Simulation summary

DFT-r2SCAN predicts that hexagonal PuPt₅ (P6/mmm, No. 191) has a density of 18.46 g/cm³, an energy above competing phases of -41 meV/atom, a cohesive energy of 5.95 eV/atom and a states at Fermi level of 0.87 per eV per atom.
DD-RSH-CAM, as a correction to r2SCAN+rVV10 gives the cubic barium zirconate(100) surface (Pm-3m, No. 221) (remark: from the mean of two faces 1.6 eV apart) an ionisation energy by DD-RSH-CAM of 6.05 eV and an electron affinity by DD-RSH-CAM of 0.21 eV.
DFT-HSE06 predicts that triclinic Ag₄TeSe₂ (P1, No. 1) has a theoretical least direct gap of 0.90 eV.
r2SCAN+rVV10 gives TlSe-type thallium indium ditelluride a magnetic moment of 0.00 μB per atom.
DFT-r2SCAN gives rhombohedral Li₂AcCu₉ (R-3m, No. 166) a volume of 14.9 Å³ per atom.
G0W0 with the Bethe-Salpeter equation (from r2SCAN) gives tetragonal Al₂MoO₆ (P4₂/mnm, No. 136) a theoretical optical gap by G0W0 and the Bethe-Salpeter equation of 2.02 eV, an energy of the lowest direct exciton by G0W0 and the Bethe-Salpeter equation of 2.02 eV and a theoretical binding energy of the exciton that the optical gap counts of 0.47 eV.
DFT-r2SCAN predicts that Fe64GeSi63 (Pm-3m) (no spin) has a density of 6.92 g/cm³, a cohesive energy of 4.92 eV/atom and a states at Fermi level of 0.128 per eV per atom.
band alignment in G0W0 (on r2SCAN's bands) predicts that the tetragonal barium trisulfide(101) surface (P-42₁m, No. 113) (remark: about 1.3 eV more on a face of like energy) has an ionisation energy by G0W0 of 5.66 eV and an electron affinity by G0W0 at the most stable face of 2.63 eV.
G0W0 with spin-orbit coupling gives trigonal Mg₂ZnAs₂ (P3m1, No. 156) a theoretical band gap of 1.33 eV.
the study of a defect (r2SCAN+rVV10, along one configuration coordinate) predicts that an iron substitutional on tin in tetragonal MgIn₂SnAs₄ (I-42m, No. 121) has a width of the defect's emission band at half its height, at 300 K of 0.19 eV and a defect's Huang-Rhys factor of 4.7.
DFT-r2SCAN gives the cubic ZrIr₂(111) surface (Fd-3m, No. 227) a surface energy of 2.37 J/m².
r2SCAN+rVV10 gives the orthorhombic Sc₃HgS(103) surface (Pnma, No. 62) a work function of 3.39 eV.
DFT-r2SCAN predicts that the rhombohedral Pd₆Te(11-20) surface (R-3m, No. 166) has a surface energy of 1.17 J/m².
DFT-r2SCAN predicts that a neutral nitrogen vacancy in monoclinic YMoN₃ (C2/c, No. 15) (N-rich) has a formation energy of 2.65 eV.
DFT-r2SCAN gives the hexagonal Cu₂Si(11-21) surface (P-62m, No. 189) an adsorption energy of H by r2SCAN of -0.18 eV, an adsorption energy of CH3 by r2SCAN of 0.11 eV and an adsorption energy of H less that of CH3 by r2SCAN of -0.29 eV.
DFT-r2SCAN predicts that the (100) surface of orthorhombic Sr2Ge (Pnma) has a surface energy of 0.61 J/m².